LiMn2NaTe4 (space group Pm)
functional: GGA-PBEsol
calculated Eg: 0.0 eV

SnGe3Br8 (space group P-6m2), -3% biaxial strain in the (0001) plane
functional: rev-vdW-DF2
relative change in the (0001) interplanar spacing: 0.648 %

ScCu2 (space group I4/mmm), +0.8% biaxial strain in the (001) plane
functional: GGA-PBE
density of states within about 0.2 eV of the Fermi energy: 0.396 states/eV per atom
mean magnitude of the group velocity on the Fermi surface: 5.003 10⁵ m/s
E_strained − E_unstrained: 0.782 meV atom⁻¹
mean in-plane stress σ∥ (positive = tensile): 1.140 GPa

LiAg2 (space group P-3m1)
functional: GGA-PBEsol
a: 2.835 Å
lattice constant c: 6.881 Å
density: 7.720 g/cm³
average nearest-neighbor distance: 2.760 Å